First-principles data

formula & symmetry & method & ΔE$_{hull}$ [meV per atom] & E$_{coh}$ [eV/atom] & crystal density [g cm⁻³] & energy of formation including the spin-orbit interaction [eV/atom] \\
\hline
Cs3KHg2F8 & P-3m1 & r2SCAN & 88 & 3.10 & 5.19 & -2.320 \\